| formula | space group | case | theory | result |
|---|---|---|---|---|
| layered rock-salt NaInO2 | - | in the unit cell of CuInO2 | GGA-PBEsol | mean nearest-neighbour (NN) spacing 1.982 Å; average Na-site bond length (2 nearest neighbors) 1.930 Å |
| Fe2CoPd2Ni | Amm2 | uniaxially strained by +3% along [010], zero transverse strain | GGA-PBE | mean nearest-neighbour (NN) spacing 2.594 Å; shortest bond length from Fe to its first coordination sphere 2.576 Å; longest Fe bond length in the first coordination shell 2.735 Å |
| ordered Si2.5Ge0.5P4 | Pm | +3% equibiaxial strain in (010), other strain components zero | GGA-PBE | mean nearest-neighbour (NN) spacing 2.285 Å; shortest bond length from Ge to its first coordination sphere 2.360 Å; longest Ge bond length in the first coordination shell 2.435 Å |
| Li2BiSbO6 | R3 | +1.6% equibiaxial strain in (0001), other strain components zero | GGA-PBEsol | mean nearest-neighbour (NN) spacing 2.048 Å; shortest bond length from O to its first coordination sphere 2.002 Å; longest O bond length in the first coordination shell 2.406 Å |
| ordered Cd0.5Zn0.5S0.75Se0.25 | P3m1 | +3% equibiaxial strain in (0001), other strain components zero | GGA-PBEsol | mean nearest-neighbour (NN) spacing 2.442 Å; shortest bond length from Zn to its first coordination sphere 2.345 Å; longest Zn bond length in the first coordination shell 2.460 Å |
| Tl2PbSnICl5 | Pmmm | on the lattice of Cs2PbSnICl5 | GGA-PBE | mean nearest-neighbour (NN) spacing 3.062 Å; average Tl-site bond length (12 nearest neighbors) 4.131 Å |
| Hf4CN3 | C2/m | +3% equibiaxial strain in (001), other strain components zero | GGA-PBE | mean nearest-neighbour (NN) spacing 2.289 Å; shortest bond length from C to its first coordination sphere 2.278 Å; longest C bond length in the first coordination shell 2.317 Å |
| GeSi6 | R3m | shear strain of +1.5% between the [11-20] and [1-100] directions | GGA-PBE | mean nearest-neighbour (NN) spacing 2.372 Å; shortest bond length from Ge to its first coordination sphere 2.389 Å; longest Ge bond length in the first coordination shell 2.425 Å |
| BiTaSe4 | Cm | +2% equibiaxial strain in (100), other strain components zero | PBE+D3(BJ) | mean nearest-neighbour (NN) spacing 2.633 Å; shortest bond length from Se to its first coordination sphere 2.500 Å; longest Se bond length in the first coordination shell 2.967 Å |
| Ag2ZnIn2S5 | P3m1 | +4.5% biaxial strain in the (0001) plane, other dimensions held | PBE+D3(BJ) | mean nearest-neighbour (NN) spacing 2.456 Å; shortest bond length from Ag to its first coordination sphere 2.418 Å; longest Ag bond length in the first coordination shell 2.727 Å |
| ordered Cd0.5Zn0.5F2 | - | sheet | GGA-PBEsol | mean nearest-neighbour (NN) spacing 2.079 Å; thickness excluding van der Waals radii 2.023 Å; cell length a 3.275 Å; b-axis length 5.732 Å; average F-site bond length (3 nearest neighbors) 2.148 Å |
| ordered HfSe1.5Te0.5 | P3m1 | in the unit cell of Pt2Se3Te | PBE+D3(BJ) | mean nearest-neighbour (NN) spacing 2.610 Å; average Hf-site bond length (6 nearest neighbors) 2.629 Å |
| Zr2VRu3Si3 | Amm2 | shear strain of +1.8% between the [100] and [010] directions | GGA-PBE | mean nearest-neighbour (NN) spacing 2.520 Å; shortest bond length from V to its first coordination sphere 2.554 Å; longest V bond length in the first coordination shell 3.046 Å |
| AuCu3OS | R3m | on the lattice of AgCu3OS | GGA-PBE | mean nearest-neighbour (NN) spacing 1.997 Å; average Au-site bond length (2 nearest neighbors) 2.299 Å |
| HfMoS4 | - | sheet, in the unit cell of TiMoS4 | GGA-PBEsol | mean nearest-neighbour (NN) spacing 2.419 Å; thickness excluding van der Waals radii 3.275 Å; average Hf-site bond length (6 nearest neighbors) 2.494 Å |
| TiHf2NbSi4 | Pmmm | +1.2% shear strain between [010] and [001] | GGA-PBEsol | mean nearest-neighbour (NN) spacing 2.619 Å; shortest bond length from Ti to its first coordination sphere 2.578 Å; longest Ti bond length in the first coordination shell 2.578 Å |